DFT results

alpha-quartz SiO2, Cu interstitial defect (Cu_{i}), charge 0, spin 1/2, about C2 symmetry, nucleus: O with 2 Si at 1.61 to 1.62 Å, 3.35 Å from the atom with the most spin, mean of 2 alike by r2SCAN on HSE06 geometries (remark: this charge is never the stable one) => quadrupolar coupling constant χ of oxygen-17 -5.24 MHz, N↑ − N↓ in the atom's Voronoi cell 0.011 electrons
monoclinic HfO2 (No. 14), As atom occupying a Hf lattice site (AsHf), charge -2, spin 1/2, about C1 symmetry, nucleus: O with 2 Hf at 1.96 to 1.97 Å, 2.6 Å from the atom with the most spin by r2SCAN on HSE06 geometries (remark: this charge is never the stable one) => quadrupolar coupling constant χ of oxygen-17 0.94 MHz, N↑ − N↓ in the atom's Voronoi cell 0.041 electrons
monoclinic ZrO2 (P21/c), interstitial C, charge +3, spin 1/2, about C1 symmetry, nucleus: O with 1 C at 1.35 Å and 3 Zr at 2.21 to 2.35 Å, 1.35 Å from the atom with the most spin by r2SCAN on HSE06 geometries (remark: this charge is never the stable one) => quadrupolar coupling constant χ of oxygen-17 -7.63 MHz, N↑ − N↓ in the atom's Voronoi cell 0.095 electrons
α-Al2O3 (No. 167), Fe atom occupying an Al lattice site (FeAl), charge +1, spin 1, about C1 symmetry, nucleus: O with 3 Al at 1.88 to 2.01 Å and 1 Fe at 1.92 Å, 1.92 Å from the atom with the most spin by r2SCAN on HSE06 geometries => quadrupolar coupling constant χ of oxygen-17 -3.91 MHz, N↑ − N↓ in the atom's Voronoi cell -0.014 electrons